| formula | space group | case | functional | remark | result |
|---|---|---|---|---|---|
| Ba6O5F | C2/m | As atom occupying an O lattice site (site 2 of 3), substitution level 1/15 | GGA-PBEsol | - | energy of substitution 4.16 eV |
| PtAgBi2 | P-3m1 | (10-10) surface, 11.5 Å thick | GGA-PBEsol | - | surface energy γ 0.70 J m⁻² |
| Zr2Ni2Au | P4/mbm | - | HSE12s | - | electronic density of states near the Fermi level (within about 0.2 eV) 0.400 states/eV per atom |
| Fe2CuAl3 | - | (110) surface slab, ca. 8 Å thick, outermost copper exchanged for manganese | r²SCAN | - | net magnetization 1.04 μB/atom |
| Zr6FeCo5 | Cmmm | (010) surface, 6.7 Å film | HISS | - | electronic density of states near the Fermi level (within about 0.2 eV) 0.436 states/eV per atom; degree of spin polarisation around EF -1.70 %; largest atomic spin magnetic moment 2.278 μB |
| Y2SiSe | I41/amd | - | MACE-MPA-0 (machine-learned potential) | without LO-TO splitting | ω_max(Γ) 291 cm^-1 |
| Mg5ZnGa4 | P4/mmm | (110) surface, 7.0 Å thick | LDA | doubtful: the cells may differ in a second way, such as a distortion that only some of them made, so their differences needn't come from the stated change | workfunction 3.87 eV |
| Cs2GeAs2 | Ibam | neutral antisite Ge on the As sublattice, periodic cell with 30 atoms | r²SCAN | - | M_tot per cell 1 μB; largest atomic spin magnetic moment 0.289 μB |
| InGa3N2As2 | Cmm2 | neutral Ga vacancy (site 2 of 2), 32-atom cell | r²SCAN | - | electronic density of states near the Fermi level (within about 0.4 eV) 0.175 states/eV per atom |
| Mn5Ir | P-62m | (10-10) surface, 11.3 Å film | HSE06 | - | workfunction 4.49 eV |
| Sc8As3SeS4 | R-3m | Sn atom occupying an As lattice site, substitution level 1/6 | r²SCAN | - | electronic density of states near the Fermi level (within about 0.4 eV) 0.411 states/eV per atom |
| BaLaNiRuO6 | I-4 | (100) surface, 11.1 Å thick | GGA-PBEsol | doubtful: two programs disagree under PBEsol | net magnetization 0.39 μB/atom |
| YRhNiB2C | I-4m2 | - | r²SCAN | - | electronic density of states near the Fermi level (within about 0.4 eV) 0.195 states/eV per atom |
| Cs4KH5 | - | (11-20) surface slab, approximately 9 Å thick, indexed in the ordered unit cell, with Rb on the outermost Cs sites | GGA-PBEsol | - | EA 0.96 eV |
| C40 VSi2 | P6222 | (11-20) surface, 7.5 Å film | r²SCAN+D3(BJ) | - | electronic density of states near the Fermi level (within about 0.2 eV) 0.612 states/eV per atom |
| MgTiCuIn | P4mm | (110) surface, 6.4 Å thick | GGA-PBEsol | - | surface energy γ 1.22 J m⁻² |
| MgAg2SiS4 | Fmm2 | - | GGA-PBEsol | - | median ħω of optical transitions 5.815 eV |
| Ta7Ir6 | R-3m | (10-11) surface, 4.5 Å thick | HSE03 | - | electronic density of states near the Fermi level (within about 0.2 eV) 0.866 states/eV per atom |
| Ba3CaTe4 | P2/c | neutral Ba vacancy (site 2 of 3), periodic cell with 32 atoms | HSE06 | - | calculated largest Eg near the Fermi energy 2.229 eV; calculated energy gap between occupied and unoccupied states 0.000 eV |
| Fe3Co2Ni | P3m1 | - | MEAM (force field) | not the ground state | Voigt–Reuss–Hill shear modulus 67.67 GPa; VRH-averaged elastic modulus E 182.2 GPa; C11 301.5 GPa; C12 145.1 GPa; C13 134.8 GPa; C33 344.3 GPa |
| BaReF6 | R-3m | (11-20) surface, 3.7 Å film | HISS | - | net magnetization 0.38 μB/atom |
| Cd3Zn2S4Te | C2 | Ag atom occupying a Cd lattice site (site 1 of 3), substitution level 1/9 | HSE06 | doubtful: a missing or small moment may come from starting with too little spin, or none | M_tot per cell 0.000 μB; largest atomic spin magnetic moment 0.000 μB |
| Mg5ZnGa2 | P63/mmc | Li atom occupying a Mg lattice site (4-fold site), substitution level 1/30 | PET-MAD-S 1.6 (machine-learned potential) | - | energy of substitution -0.29 eV |
| ZnTiN2 | I-42d | neutral Ti vacancy, relative to the pure elements, supercell of 40 atoms | r²SCAN | - | energy of formation 11.48 eV |